DFT results

- monoclinic GeF$_3$ in P2$_1$/c: r2SCAN, at 0 K, by one route P$_{sp}$ 0.0 μC cm⁻²
- tetragonal cadmium orthosilicate in I-42m, temperature: 300, carriers: electrons, doping: 19: AMSET in r2SCAN electron mobility at 300 K (AMSET) 39 cm²/(V s), AMSET thermopower at n = 10¹⁹ cm⁻³ and T = 300 K -161 uV/K, peak n-type thermoelectric power factor S²σ at 300 K from AMSET 3.0 μW/(cm K²)
- Sr6N2Te3 in I4/mmm: r2SCAN formation energy from the elements -1.43 eV per atom
- cubic Rb$_2$PtH$_6$ in Fm-3m: r2SCAN net magnetic moment μ 0.00 μB per atom